amorphous In-Zn mixed oxide with a molar In-to-Zn ratio of 5:1, O atom (bonded to 3 In and 1 Zn at 2.02 to 2.21 Å), defect-free, melt-quenched sample 7 by HSE06 on r²SCAN geometries (remark: such values missed their lab check; a learned potential made the glass) → NQCC C_Q for ¹⁷O 2.05 MHz
amorphous In-Ga mixed oxide with a molar In-to-Ga ratio of 2:1, O atom (bonded to 2 In and 1 Ga; 3.78 Å from the defect) at an O vacancy holding one H (charge -1; as H on metal; the missing O was bonded to 4 In; nearest metals In at 2.1 Å, In at 2.2 Å, In at 2.3 Å, In at 2.4 Å and Ga at 2.7 Å) by r2SCAN (remark: such values missed their lab check; a learned potential made the glass; it may ionize in a larger cell; metals trap two of the electrons, and in HSE06 such forms are almost never as stable as charge +1) → NQCC C_Q for ¹⁷O 5.84 MHz, EFG tensor asymmetry 0.45
amorphous phase of In-Ga-Zn-O with 3:2:1 cation stoichiometry, O atom (bonded to 2 In, 1 Ga and 1 Zn; 3.36 Å from the defect) at an O vacancy (charge 0; the missing O was bonded to 2 In and 1 Ga; nearest metals In at 1.5 Å, In at 1.8 Å, Ga at 2.2 Å, In at 3.6 Å and Ga at 3.7 Å) by LAK on r²SCAN geometries (remark: such values missed their lab check; a learned potential made the glass; the structure isn't a minimum in HSE06) → NQCC C_Q for ¹⁷O 2.92 MHz
amorphous In-Zn mixed oxide with a molar In-to-Zn ratio of 1:3, O atom (bonded to 4 Zn; 2.84 Å from the defect) at an O vacancy with one H 2.2 Å away (charge -1; as H on metal; the missing O was bonded to 1 In and 3 Zn; the metals nearest to the vacant site are Zn at 1.6 Å, In at 1.9 Å, Zn at 2.1 Å, Zn at 2.2 Å and Zn at 3.2 Å) by LAK on r²SCAN geometries (remark: such values missed their lab check; a learned potential made the glass; the structure isn't a minimum in HSE06; it may ionize in a larger cell; metals trap two of the electrons, and in HSE06 such forms are almost never as stable as charge +1) → NQCC C_Q for ¹⁷O -2.11 MHz
amorphous In-Zn mixed oxide with a molar In-to-Zn ratio of 2:1, O atom (bonded to 4 In; 2.80 Å from the defect) at an O vacancy holding one H (charge +1; as H on metal; the missing O was bonded to 3 In; nearest metals In at 1.7 Å, In at 2.0 Å, In at 3.3 Å, Zn at 3.5 Å and In at 3.6 Å) by LAK on r²SCAN geometries (remark: such values missed their lab check; a learned potential made the glass; includes a lasting rearrangement of the glass) → NQCC C_Q for ¹⁷O 2.15 MHz
amorphous phase of In-Ga-Zn-O with 5:1:6 cation stoichiometry, O atom (bonded to 1 In and 3 Zn; 3.02 Å from the defect) at an O vacancy holding one H (charge -1; as H on metal; the missing O was bonded to 2 In and 2 Zn; nearest metals Zn at 2.0 Å, In at 2.0 Å, Zn at 2.2 Å, In at 2.4 Å and Zn at 3.1 Å) by r2SCAN (remark: such values missed their lab check; a learned potential made the glass; it may ionize in a larger cell; metals trap two of the electrons, and in HSE06 such forms are almost never as stable as charge +1) → NQCC C_Q for ¹⁷O -1.90 MHz, EFG tensor asymmetry 0.51
amorphous Ga-Zn oxide (Ga:Zn = 1:1), O atom (bonded to 2 Ga and 1 Zn; 3.61 Å from the defect) at interstitial H (charge +1; as a hydroxyl; nearest metals Ga at 2.3 Å, Zn at 2.4 Å, Zn at 2.5 Å, Ga at 2.7 Å and Ga at 2.8 Å) by r2SCAN (remark: such values missed their lab check; a learned potential made the glass) → NQCC C_Q for ¹⁷O 4.54 MHz, EFG tensor asymmetry 0.36
amorphous Ga-Zn mixed oxide with a molar Ga-to-Zn ratio of 1:5, O atom (bonded to 2 Ga and 2 Zn; to 2 Ga and 1 Zn without the defect; 3.09 Å from the defect) at an O vacancy holding one H (charge -1; as H on metal; the missing O was bonded to 4 Zn; nearest metals Zn at 1.6 Å, Zn at 1.8 Å, Zn at 1.8 Å, Zn at 2.5 Å and Zn at 3.4 Å) by r2SCAN (remark: such values missed their lab check; a learned potential made the glass; metals trap two of the electrons, and in HSE06 such forms are almost never as stable as charge +1) → NQCC C_Q for ¹⁷O 3.72 MHz, EFG tensor asymmetry 0.89
amorphous In-Zn oxide (In:Zn = 1:1), O atom (bonded to 2 In and 2 Zn at 1.95 to 2.47 Å), defect-free, quenched sample 5 by r2SCAN (remark: such values missed their lab check; a learned potential made the glass) → NQCC C_Q for ¹⁷O 4.54 MHz, EFG tensor asymmetry 0.41
amorphous In-Ga oxide (In:Ga = 1:2), O atom (bonded to 2 In and 1 Ga; 3.13 Å from the defect) at interstitial H (charge -1; as H on metal; nearest metals In at 1.9 Å, In at 2.0 Å, Ga at 3.2 Å, Ga at 3.2 Å and In at 3.5 Å) by r2SCAN (remark: such values missed their lab check; a learned potential made the glass; usually not the lowest form at this charge; includes a lasting rearrangement of the glass) → NQCC C_Q for ¹⁷O 5.67 MHz, EFG tensor asymmetry 0.49
amorphous Ga-Zn mixed oxide with a molar Ga-to-Zn ratio of 1:2, O atom (bonded to 4 Zn; 2.47 Å from the defect) at an O vacancy holding two H (charge 0; as two H on metals; the missing O was bonded to 1 Ga and 3 Zn; nearest metals Zn at 2.0 Å, Ga at 2.2 Å, Zn at 2.3 Å, Zn at 2.3 Å and Ga at 3.3 Å) by HSE06 on r²SCAN geometries (remark: such values missed their lab check; a learned potential made the glass) → NQCC C_Q for ¹⁷O -1.55 MHz
amorphous In-Ga-Zn oxide (In:Ga:Zn = 2:1:3), O atom (bonded to 1 In, 1 Ga and 1 Zn; to 2 In, 1 Ga and 1 Zn without the defect; 2.65 Å from the defect) at interstitial H (charge -1; as H on metal; nearest metals Ga at 1.6 Å, In at 2.1 Å, In at 2.9 Å, Zn at 3.4 Å and Ga at 3.7 Å) by HSE06 on r²SCAN geometries (remark: such values missed their lab check; a learned potential made the glass; usually not the lowest form at this charge; includes a lasting rearrangement of the glass) → NQCC C_Q for ¹⁷O 3.70 MHz
amorphous In-Ga oxide (In:Ga = 1:1), O atom (bonded to 1 In and 2 Ga at 1.82 to 2.11 Å) (the lower in coupling of 2 such), defect-free, quenched sample 7 by HSE06 on r²SCAN geometries (remark: such values missed their lab check; a learned potential made the glass) → NQCC C_Q for ¹⁷O 5.27 MHz
amorphous In-Ga-Zn oxide (In:Ga:Zn = 5:1:3), O atom (bonded to 2 In and 1 Ga; 3.28 Å from the defect) at an O vacancy (charge +2; the missing O was bonded to 2 In and 2 Zn; nearest metals Zn at 2.4 Å, In at 2.6 Å, Zn at 2.6 Å, In at 2.7 Å and In at 3.3 Å) by LAK on r²SCAN geometries (remark: such values missed their lab check; a learned potential made the glass; includes a lasting rearrangement of the glass) → NQCC C_Q for ¹⁷O 3.63 MHz
amorphous In-Ga-Zn oxide (In:Ga:Zn = 2:1:2), O atom (bonded to 1 In, 1 Ga and 1 Zn at 1.86 to 2.17 Å), defect-free, quenched sample 5 by HSE06 on r²SCAN geometries (remark: such values missed their lab check; a learned potential made the glass) → NQCC C_Q for ¹⁷O 4.66 MHz
amorphous phase of In-Ga-Zn-O with 10:1:1 cation stoichiometry, O atom (bonded to 1 In, 1 Ga and 1 Zn; to 2 In, 1 Ga and 1 Zn without the defect; 3.60 Å from the defect) at an O vacancy holding one H (charge +1; as H on metal; the missing O was bonded to 2 In and 1 Ga; nearest metals Ga at 2.0 Å, In at 2.3 Å, In at 2.7 Å, Zn at 3.7 Å and Ga at 3.8 Å) by HSE06 on r²SCAN geometries (remark: such values missed their lab check; a learned potential made the glass) → NQCC C_Q for ¹⁷O 5.09 MHz